DFT results

| Compound | Space group | Theory | Formation energy [eV/atom] |
|---|---|---|---|
| trigonal PuYPbO<sub>6</sub> | P-31c | r2SCAN+U | -2.51 |
| UNF | P4/nmm | r2SCAN | -2.77 |
| monoclinic RhTlF<sub>5</sub> | C2/c | r2SCAN | -1.82 |
| monoclinic NbTaO<sub>5</sub> | P2<sub>1</sub>/c | r2SCAN | -2.90 |
| Ba2RhP | Amm2 | r2SCAN+rVV10 | -0.85 |
| orthorhombic ordered Cs<sub>0.25</sub>Li<sub>0.75</sub>Cl | Cmcm | r2SCAN | -2.11 |
| tetragonal InZn<sub>2</sub>Y<sub>2</sub> | P4/mbm | r2SCAN | -0.52 |
| monoclinic Co<sub>2</sub>Ca<sub>2</sub>Ge<sub>2</sub>C | C2/m | r2SCAN | -0.39 |
| tetragonal V<sub>3</sub>CaO<sub>6</sub> | P4<sub>2</sub>/nmc | r2SCAN+U | -2.69 |
| monoclinic SnGaSr<sub>2</sub>As | P2<sub>1</sub>/m | r2SCAN+rVV10 | -0.90 |
| monoclinic PtAgTeO<sub>6</sub> | C2/c | r2SCAN | -0.70 |
| tetragonal RbNiC<sub>2</sub>N<sub>2</sub>Br | I4/mmm | r2SCAN | -0.40 |
| monoclinic Ga<sub>2</sub>CaSiO<sub>6</sub> | C2/c | r2SCAN | -2.62 |
| tetragonal ordered W<sub>0.625</sub>Mo<sub>0.375</sub> | P4/mmm | r2SCAN | 0.00 |
| orthorhombic NiAg<sub>2</sub>Cl<sub>6</sub> | Pnnm | r2SCAN+U | -0.65 |
| orthorhombic CuAg<sub>2</sub>S<sub>2</sub> | Immm | r2SCAN | -0.11 |
| KAsTeO6 | P312 | r2SCAN | -1.41 |
| orthorhombic GaPd<sub>2</sub>Sr<sub>3</sub> | Pnma | r2SCAN | -0.57 |
| Ni3Pt2 | P-1 | r2SCAN | -0.08 |
| hexagonal AlPt<sub>2</sub>Y | P6<sub>3</sub>/mmc | r2SCAN | -1.26 |
| orthorhombic Rh<sub>2</sub>NiMg<sub>3</sub> | Cmmm | r2SCAN | -0.37 |
| triclinic C<sub>28</sub>H<sub>32</sub>B<sub>2</sub>N<sub>8</sub>O<sub>2</sub>S<sub>4</sub>U | P-1 | r2SCAN+rVV10 | -0.20 |
| monoclinic C<sub>20</sub>H<sub>18</sub>FeO | P2<sub>1</sub> | r2SCAN+rVV10 | 0.03 |
| AgSbF6 | Fm-3m | r2SCAN | -2.21 |